DFT results

Pd5AlSe2 (I4/mmm, no. 139) was studied in r²SCAN, where its magnetic moment equals 0.00 Bohr magnetons per atom.

Within r²SCAN+rVV10, NaIn2Sn3 (P-3m1, no. 164) is found to have a magnetic moment of 0.00 Bohr magnetons per atom.

Within r²SCAN, Ba2CaIrO6 (Fm-3m) is found to have a TDDFT reflectance at 30.4 nm of 1.93 %.

Within strained cells' levels (r²SCAN, without spin-orbit coupling), Ag2HgSiTe4 (I-4, no. 82) (temperature: 600, bands: hse06, carriers: holes, doping: 19) is found to have a deformation potential E_def of the valence band of 2.8 eV.

Within r²SCAN, Zn2GeSiN4 (P21, no. 4) is found to have a mass per unit volume of 5.53 g/cm^3, a formation energy ΔEcp relative to the most competing phases of 6 meV per atom and an E_coh of 4.48 eV/atom.

SrPb2O3(010) (Pnma, no. 62) was studied in r²SCAN+rVV10, where its E_vac − E_VBM equals 4.98 eV.

Pm6ZnS4 (Cmcm, no. 63) was studied in r²SCAN+rVV10, where its formation energy from the elements equals -1.79 eV/atom.

Within r²SCAN, Nb3Te (Pm-3n, no. 223) is found to have a mass per unit volume of 9.22 g/cm^3, a formation energy ΔEcp relative to the most competing phases of 29 meV per atom, an E_coh of 5.62 eV/atom and a total DOS at the Fermi energy of 0.51 per eV per atom.

Within r²SCAN, CaAcZn2 (Fm-3m, no. 225) is found to have a width of the hyperbolic energy window of 0.00 eV, a C* value in CIELAB colour space of 8, a L* value of 83, an a* (CIE 1976 L*a*b*) of 0.00, a colour coordinate b* of -8 and a minimum plasma energy over polarizations of 4.69 eV.

MnFe5Ge3 (P-31m, no. 162) was studied in r²SCAN, where its shear modulus equals 29 GPa and its Young's modulus E equals 80 GPa.

LuAl3C3 (Pbca) was studied in HSE06, where its computed energy gap equals 0.74 eV.

The (001) surface of ScNiIrSi3 (I4/mmm) (no spin) was studied in r²SCAN, where its surface formation energy equals 1.84 J m-2.